Simulation summary

harmonic transition-state theory on optB88-vdW//rev-vdW-DF2 gives the reaction SiH3CH3* → CH3* + SiH3* on Si-terminated PtSi(011) (axes b < a < c) precovered with 6.3 Cl per nm² (supercell area of 1.58 nm²) (remark: the same calculation in rev-vdW-DF2 missed its lab check on clean surfaces' barriers; only an estimate, as no saddle converged) a log10(s_r) at 300 °C, with s_r the reactive sticking coefficient without blocking by the layer of -21.5.